First-principles data

* Sc2SbBi in P63/mmc: HSE volume per atom 26.3 Å³ per atom
* InAgZr4 in P2/m: MACE-MPA-0 (machine-learned potential) volume per atom 22.0 Å³ per atom
* Mg6Ni3RhCo2 in Immm, (001) in-plane biaxial strain of -2%: r²SCAN volume per atom 13.3 Å³ per atom
* Mg2Hg2Se3Te in P-4m2, (100) in-plane biaxial strain of -0.8%: PET-MAD-S 1.6 (machine-learned potential) volume per atom 29.2 Å³ per atom
* Zn5S4Te in P3m1, -3% uniaxial strain along [1-100]: HSE12s volume per atom 21.4 Å³ per atom
* Pb2Sn3Si3 in P3m1, (10-10) in-plane biaxial strain of +0.5%: PET-MAD-S 1.6+D3(BJ) (machine-learned potential) volume per atom 30.6 Å³ per atom
* GaAl3C2O2 in Fmm2, uniaxially strained by -0.8% along [010]: SCAN+rVV10 volume per atom 11.3 Å³ per atom
* PbSnMg2S2Se2 in Cm: r²SCAN+rVV10+SOC volume per atom 22.8 Å³ per atom